When YScO<sub>3</sub> (yttrium scandate) in Pnma, #62 is calculated with HSE12, the calculated bandgap energy is 6.94 eV. Experiment gives YScO3 (amorphous) a band gap of 6.0 eV (film).
We ran DFT-r2SCAN on MgZrSb<sub>2</sub> (10-10) in P-3m1, #164 (10.6 Å thick film) and found that its WF is 4.78 eV.
We ran DFT-PBEsol on Al<sub>2</sub>SiS in I-42d, #122 and found that its volume per atom is 21.5 Å³ per atom.
When Pd4BiP in Cm is calculated with r²SCAN+SOC, the density of states within about 0.4 eV of the Fermi energy is 0.367 states/eV per atom.
When the (001) surface of Ba2Se3 in P-1 (19.5 Å film) is calculated with DFT (LDA), the E<sub>vac</sub> − E<sub>CBM</sub> is 2.87 eV.
We ran DFT-r2SCAN on a thin (100)-oriented layer of Sr<sub>6</sub>MgAg (film thickness ca. 9 Å, Miller indices {110} in the underlying tetragonal lattice, In substitution at the outermost Mg positions) (remark: doubtful) and found that its density of states within about 0.2 eV of the Fermi energy is 1.279 states/eV per atom.
We ran r²SCAN+rVV10 on YNiZn<sub>3</sub> (100) in P2<sub>1</sub>/m, #11 (12.1 Å thick film) and found that its specific surface energy is 1.27 J m⁻².
We ran DFT-HSE06 on NiAgAl<sub>3</sub> in I4mm, #107 and found that its density of states within about 0.4 eV of the Fermi energy is 0.340 states/eV per atom.
We ran DFT-r2SCAN on NiGeO<sub>3</sub> (11-20) in R-3, #148 (4.9 Å thick film) and found that its calculated bandgap energy is 1.27 eV.
When Ru<sub>2</sub>Cu<sub>3</sub>Pt<sub>5</sub>Al<sub>4</sub> in Amm2, #38 is calculated with HISS, the density of states within about 0.4 eV of the Fermi energy is 0.342 states/eV per atom.
We ran SevenNet-l3i5 (machine-learned potential) on Ba<sub>3</sub>Nb<sub>2</sub>TiO<sub>9</sub> in P-3m1, #164 and found that its volume per atom is 14.0 Å³ per atom.
We ran SCAN on SrCaSn in F-43m and found that its effective mass of electrons is 0.47 m₀.